crystal; space group; system; theory; remark; E_form [eV]
Ca₂AgAl₇; P4mm; neutral Ag vacancy, 40-atom cell, from the pure elements; MS-PBEl; doubtful: it includes the strain energy of another functional's geometry; 1.51
Al₃PAs₂; Pm; neutral P on the Al site (site 3 of 6), 48-atom cell, from the pure elements; MACE-MPA-0 (machine-learned potential); -; 2.08
MnHgSe₂; P6₃/mmc; neutral Mn vacancy, 32-atom cell, from the pure elements; mBEEF; doubtful: it includes the strain energy of another functional's geometry; 3.93
InGa3AsSb3; Pmm2; neutral In vacancy, 32-atom cell, from the pure elements; SG4; -; 1.77
CdHg2Zn3Te6; Cm; neutral Hg vacancy (site 2 of 2), 36-atom cell, from the pure elements; PBEsol; -; 1.71
K2MgCoH6; P-3; neutral Li interstitial, 30-atom cell, from the pure elements; rev-vdW-DF2; doubtful: it includes the strain energy of another functional's geometry; 0.83
BaRuIn₃; Pm-3m; neutral In vacancy, 40-atom cell, from the pure elements; HSE06; doubtful: it includes the strain energy of another functional's geometry; 2.28
FeSb₄; C222₁; neutral interstitial N atom, 30-atom cell, Fe-rich; r2SCAN+rVV10; doubtful: it includes the strain energy of another functional's geometry; 1.73
Nb2MnPd9; P4/mmm; neutral Nb-on-Pd antisite (site 4 of 4), 24-atom cell, from the pure elements; SevenNet-l3i5 (machine-learned potential); -; 0.64
Sr₂Rh₄AgSn₃; P-4m2; neutral Rh vacancy (site 1 of 3), 30-atom cell, from the pure elements; r2SCAN; -; 1.41
HfPdSi; Pnma; neutral interstitial H atom, 24-atom cell, from the pure elements; r2SCAN; -; 0.32
Mo₂CrPtN; P4/mmm; neutral Mo on the Pt site, 30-atom cell, from the pure elements; r2SCAN+rVV10; doubtful: it includes the strain energy of another functional's geometry; 0.90
RhPdCuAl; F-43m; neutral Rh vacancy, 32-atom cell, from the pure elements; HSE06; doubtful: it includes the strain energy of another functional's geometry; 1.69
TaPdCu₄; F-43m; neutral Cu vacancy, 24-atom cell, from the pure elements; MS0; doubtful: it includes the strain energy of another functional's geometry; 1.08
ordered In₀.₃₇₅Ga₀.₃₇₅Al₀.₂₅As; R3m; neutral In on the Ga site (site 1 of 3), 64-atom cell, from the pure elements; LDA; doubtful: it includes the strain energy of another functional's geometry; 0.12
NbPtGe; P-6m2; neutral Ge on the Nb site, 36-atom cell, from the pure elements; MS0; doubtful: it includes the strain energy of another functional's geometry; 1.52
Sc2GaAlN4; Pm; neutral Al-on-Sc antisite (site 1 of 2), 32-atom cell, from the pure elements; PBEsol; -; 0.66
NiAuCu2Zn4; R-3m; neutral Au vacancy, 32-atom cell, from the pure elements; HSE06; doubtful: it includes the strain energy of another functional's geometry; 0.59
SrAg₈Ga₄; C2/m; neutral Ga vacancy, 26-atom cell, from the pure elements; MACE-MPA-0 (machine-learned potential); -; 0.65
La3In4Ge; I4/mcm; neutral In vacancy, 32-atom cell, from the pure elements; optPBE-vdW; doubtful: it includes the strain energy of another functional's geometry; 1.26
ordered GaAs₀.₆₂₅Sb₀.₃₇₅; Pmm2; neutral As on the Ga site (site 1 of 6), 32-atom cell, from the pure elements; r2SCAN+rVV10; -; 2.04
Ta₂NbWCo₈; P3m1; neutral Nb on the Ta site (next to 12 Co, 3 Ta and 1 W), 36-atom cell, from the pure elements; PBEsol; -; 0.19
AlF3; Pm-3m; neutral He interstitial, 64-atom cell, Al-rich; TM; doubtful: it includes the strain energy of another functional's geometry; 0.01
Mn10Ge3Si3; P-62m; neutral Mn vacancy (next to 3 Ge, 10 Mn and 2 Si), 32-atom cell, from the pure elements; HSE06; doubtful: it includes the strain energy of another functional's geometry; 1.22
Ta₂NbWC₂; P3m1; neutral Nb on the W site, 24-atom cell, from the pure elements; PBEsol; -; -0.72
Zr3C2Sn; P63/mmc; neutral C vacancy, 36-atom cell, from the pure elements; PBEsol; -; 2.75
Rb₃CoH₆; Fm-3m; neutral Rb self-interstitial, 40-atom cell, from the pure elements; HSE06; doubtful: it includes the strain energy of another functional's geometry; 5.51
Ge₁₀SiC; Cm; neutral Ge vacancy (site 2 of 10), 36-atom cell, from the pure elements; PBEsol; -; 1.87
In₂GaPAs₂; Pm; neutral P on the As site (site 1 of 4), 24-atom cell, from the pure elements; vdW-DF3-opt2; doubtful: it includes the strain energy of another functional's geometry; -0.10
Ti₂W₃N₅; P-6m2; neutral W vacancy (site 1 of 2), 40-atom cell, from the pure elements; HSE06; doubtful: it includes the strain energy of another functional's geometry; 3.42
SrMg2ScAu4; R-3m; neutral Sr vacancy, 32-atom cell, from the pure elements; mBEEF; doubtful: it includes the strain energy of another functional's geometry; 3.34
CrIn₂Se₄; Imma; neutral In on the Se site (next to 2 Cr and 2 In), 28-atom cell, from the pure elements; PET-OMat-S (machine-learned potential); -; 1.78